Computed values

| crystal | space group | system | theory | remark | result | experiment |
|---|---|---|---|---|---|---|
| ordered In0.8Al0.2Sb0.6P0.4 | Cm, monoclinic | - | HSE06 | doubtful: it includes the strain energy of another functional's geometry | energy of mixing from In4AlSb5 and In4AlP5 in the Imm2 structure 36.73 meV/atom | - |
| KYS2 | R-3m | +2% biaxial strain in the (11-20) plane, other dimensions held | PBEsol | without LO-TO splitting | highest zone-center phonon frequency 260 cm⁻¹ | - |
| La2YLuO6 (lanthanum yttrium lutetium oxide) | P-6m2, hexagonal | - | r2SCAN+D3(BJ) | - | hole mass (harmonic mean over directions) 1.700 m_e; highest zone-centre vibration of the computed cell 630.5 cm⁻¹; energy of mixing from LaYO3 and LaLuO3 in the P-6m2 structure 1.999 meV/atom | - |
| Ti3AuN | Pm-3m | - | PET-OMat-S (machine-learned potential) | without LO-TO splitting | highest zone-center phonon frequency 638 cm⁻¹ | - |
| Ga3In2BAs6 | Pmm2, orthorhombic | - | PET-MAD-S 1.6 (machine-learned potential) | - | shear modulus (Hill average) 39.54 GPa; Young's modulus (Hill average) 99.40 GPa; Poisson's ratio (Hill average) 0.257; Vickers hardness (empirical estimate) 5.971 GPa; longitudinal speed of sound in a polycrystal 4.710 km/s; transverse speed of sound in a polycrystal 2.694 km/s | - |
| Ba-Cu compound BaCu | R-3m, rhombohedral | - | MS1 | doubtful | mean Fermi velocity 3.634 10⁵ m/s | - |
| InAlS3 | R3c | -3% uniaxial strain along [0001] | PBEsol | - | lowest optical phonon at the zone centre (negative if imaginary) 86.53 cm⁻¹; mean lattice thermal conductivity at 300 K 4.274 W/(m K); lattice thermal conductivity across the c axis at 300 K 3.890 W/(m K); lattice thermal conductivity along the c axis at 300 K 5.041 W/(m K); mean lattice thermal conductivity at 300 K with a single isotope of each element 4.283 W/(m K) | - |
| L12 InAg3 | - | ε_[111] = +0.5%, uniaxial | HISS | doubtful: the k-mesh, or the interpolation on it, may be too coarse | lowest optical phonon at the zone centre (negative if imaginary) 93.96 cm⁻¹ | - |
| ordered Zr0.5Ti0.5VN | Pm, monoclinic | - | r2SCAN-L | - | density of states within about 0.2 eV of the Fermi level 0.544 states/eV per atom | - |
| Ir-Pt compound Ir5Pt | Cmmm, orthorhombic | - | HSE06 | - | formation energy 0.05 eV per atom | - |
| Ag2GeO3 | Cc, monoclinic | - | HSE06 | - | calculated band gap 1.87 eV | Ag2GeO3 (phase not stated): band gap 1.8 eV |
| HfSi3C4 | R3m, rhombohedral | - | mBEEF | - | volume 11.5 Å³ per atom | - |